Simulation summary

- orthorhombic Cs4O8SeTe (Cmmm, orthorhombic): hybrid DFT (HSE06) (remark: doubtful: it includes the strain energy of another functional's geometry) energy relative to the composition-weighted average of Cs2TeO4 and Cs2SeO4 in their I4/mmm forms -0.185 meV/atom